B₆P (011̄2) on an AlInN₂ (100) [wurtzite (11-20)] substrate was studied in r2SCAN+rVV10, where its work of interfacial separation equals 3.57 J m-2, its shortest nearest-neighbor distance across the interface equals 1.52 Å and its interfacial dipole shift equals 0.706 eV.